DFT results

| crystal | symmetry | case | theory | remark | result |
|---|---|---|---|---|---|
| VMoN2 | P-3m1 | - | DFT (PBEsol) | - | average volume per atom 9.2 Å^3/atom |
| AgNi₂Sn | Pmm2 | - | DFT (PBE) | - | average volume per atom 15.3 Å^3/atom |
| GeC | - | two-dimensional structure, bilayer, 180° twist, C above a hollow site | rev-vdW-DF2 | - | a-axis lattice constant 3.230 angstrom; mean nearest-neighbor separation 1.865 angstrom; distance between the outermost atomic planes 3.613 angstrom; centre-to-centre interlayer spacing 3.588 angstrom |
| Hf₃Ta₃Ti₂ | Pmmm | 1/1 superlattice | rSCAN | doubtful: it includes the strain energy of another functional's geometry | enthalpy of formation 0.16 eV atom⁻¹ |